Calculated properties

layered LiCoO2 (uniaxial strain ∥ [0001]: +4.5%) was studied in DFT (PBEsol), where its average strain perpendicular to the loading direction equals -0.624 %. Within DFT (PBEsol), WCo3PtNi3 (space group P-4m2) is found to have a DOS near EF (about ±0.2 eV) of 1.071 states/eV per atom, a spin polarization near the Fermi level of -43.48 % and a maximum local spin moment of 0.943 Bohr magnetons. WMo3S8 (space group Pmm2) was studied in vdW-DF-C09, where its calculated lowest direct band-gap energy E_dir equals 1.433 eV. Within PET-OMat-S (machine-learned potential), BiSmCuO4 (space group I4mm, #107) (uniaxial strain ∥ [100]: +0.8%) is found to have an energy relative to the unstrained structure of 0.357 meV/atom and a σ_uniaxial (tensile > 0) of 1.075 GPa. Ni4Hg3Sn3 (space group P2/m, #10) (under biaxial strain of +0.75% in the (001) plane) was studied in PET-OMat-S (machine-learned potential), where its volume per atom equals 18.4 Å³ per atom. As measured, unstrained ZnO (wurtzite, P63mc) has a hole mass of 0.59 m_e (single value). rock-salt ZnO (space group Fm-3m) (+0.8% biaxial strain in the (001) plane) was studied in PBE+D3(BJ), where its directional harmonic mean hole mass ⟨1/mh*⟩⁻¹ equals 0.762 m₀, its energy relative to the unstrained structure equals 0.819 meV/atom and its average in-plane stress (tensile positive) equals 1.611 GPa. Within DFT (PBEsol), ErVO4 (space group I-4m2) is found to have a DOS near EF (about ±0.2 eV) of 1.009 states/eV per atom, a spin polarization near the Fermi level of -96.63 % and a maximum local spin moment of 2.883 Bohr magnetons. Within DFT (r2SCAN), TiSi2O6 (space group C222, #21) (under biaxial strain of -0.75% in the (001) plane) (remark: doubtful) is found to have an electron effective mass of 3.71 m₀. Within SevenNet-0 (machine-learned potential), Pb2OF5 (space group C2/m) is found to have a polycrystalline shear modulus in the Voigt-Reuss-Hill approximation of 15.69 GPa, an E_VRH of 41.16 GPa, a Voigt-Reuss-Hill Poisson ratio ν_VRH of 0.311, a speed of sound (longitudinal, polycrystalline) of 2.989 km s⁻¹, a polycrystalline shear wave velocity of 1.564 km s⁻¹ and a θD from elastic constants of 202.6 K. Ag2PdSn (space group Pm, #6) (under biaxial strain of -2% in the (001) plane) was studied in DFT (PBEsol), where its DOS near EF (about ±0.2 eV) equals 0.379 states/eV per atom. Within DFT (r2SCAN), In2AlSb3 (space group C222_1, #20) is found to have a relative energy vs. I-4m2 ordering of -5.714 meV/atom. Within MS2, FePt2Ni (space group P4/mmm, #123) is found to have a calculated band gap of 0.00 eV. pyrochlore Cd2Ta2O7 (uniaxial strain ∥ [110]: +2%) was studied in HSE06@PBE, where its calculated lowest direct band-gap energy E_dir equals 4.014 eV. Experiment gives SnO2 (P42/mnm) a highest zone-centre phonon of 782 cm⁻¹ (rutile, single crystal, B2g, Raman active). Within RPBE, cassiterite (SnO2) (remark: without LO-TO splitting) is found to have a highest Γ-point phonon frequency of 675 cm-1. Within WC, Sr2ScNbO6 (space group P4/mmm, #123) (remark: doubtful: it includes the strain energy of another functional's geometry) is found to have an E_form of -3.38 eV atom⁻¹. Within DFT (PBEsol), Bi-IV (ε_biax = +1% in the (100) plane, all other strains zero) is found to have a mean NN distance of 3.300 Å, a shortest bond length from Bi to its first coordination sphere of 3.265 Å and a first-shell Bi bond distance (max.) of 3.719 Å. Within PET-OMAD-S (machine-learned potential), NbRuAgAl (space group F-43m) is found to have a frequency of the lowest Γ-point optical mode (negative values denote imaginary frequencies) of 98.72 cm-1. Within rigid-ion Morse (force field), SnGe2SiO8 (space group Immm, #71) is found to have a bulk elastic modulus of 259 GPa. Hf3ZrS8 (space group P-4m2, #115) was studied in DFT (PBE), where its calculated band gap equals 0.75 eV. Within SCAN, chalcopyrite BeGeP2 (uniaxial strain ∥ [001]: +3%) is found to have a calculated band gap of 1.10 eV. Pt4PdNi3Si8 (space group Pm) (-0.8% biaxial strain in the (001) plane) was studied in DFT-LDA, where its calculated band gap equals 0.00 eV. Within Stillinger-Weber (force field), HgZn4S3Se2 (space group Cm, #8) is found to have a bulk elastic modulus of 77 GPa. InAlN2 (space group R3m) was studied in PET-OMat-S (machine-learned potential), where its volume per atom equals 13.3 Å³ per atom. Within DFT (PBEsol), Sc3Y2N5 (space group Immm, #71) is found to have an E_form of -1.92 eV atom⁻¹. Within DFT (r2SCAN), Ni9Sn2Sb (space group I4/mmm, #139) (remark: doubtful: the average over energy may be far from the value at the Fermi level itself, and can even change the other way) is found to have a DOS near EF (about ±0.4 eV) of 0.778 states/eV per atom. In the lab, LaLuO3 (perovskite, Pnma) at ambient pressure shows an optical gap of 5.6 eV. Within DFT (PBEsol), LaLuO3 (space group P3m1, #156) (under an applied pressure of 4 GPa) is found to have a calculated band gap of 4.01 eV. Within SCC-DFTB (tight binding), Ag (space group R-3m, #166) is found to have a DOS near EF (about ±0.2 eV) of 0.350 states/eV per atom, a Fermi velocity averaged over the Fermi surface of 10.95 10⁵ m/s and a ΔE relative to P63/mmc of 0.88 meV/atom. As measured, KBiO3 (Pm-3m) has a = 4.229 Å (cubic perovskite, high-pressure synthesised). cubic perovskite KBiO3 was studied in DFT (PBEsol), where its ρ_calc equals 6.550 g/cm^3, its mean NN distance equals 2.284 Å, its a-axis lattice constant equals 4.218 Å and its avg. NN distance at the Bi site (6 neighbors) equals 2.109 Å. Within DFT (PBE), GeSi5C5Sn (space group P3m1) (-1% biaxial strain in the (0001) plane) is found to have an a-axis lattice constant of 3.219 Å, a length of lattice vector c of 16.83 Å, a ρ_calc of 4.309 g/cm^3, a mean NN distance of 1.949 Å, a shortest bond length from Ge to its first coordination sphere of 2.309 Å and a first-shell Ge bond distance (max.) of 2.418 Å. Within DFT (PBE), GeSi4C5 (space group R3m, #160) is found to have an E_form of -0.13 eV atom⁻¹. PbSiCl6 (space group C2) was studied in RPBE+D3, where its directional harmonic mean hole mass ⟨1/mh*⟩⁻¹ equals 2.406 m₀. Within PET-MAD-S 1.6 (machine-learned potential), Ca3CTe (space group Pm-3m) (-2.25% uniaxial strain along [001], other dimensions held) is found to have a frequency of the lowest Γ-point optical mode (negative values denote imaginary frequencies) of 89.50 cm-1.